Q: What does r²SCAN+rVV10 give for the Mo(110)/CaF2(111) interface?
A: The interlayer distance at the interface is 2.39 angstrom.

Task: estimate the r²SCAN+rVV10 result for Ru(0001) on ZnTiO3(10−14) (ilmenite structure).
Answer: interlayer distance at the interface 1.60 angstrom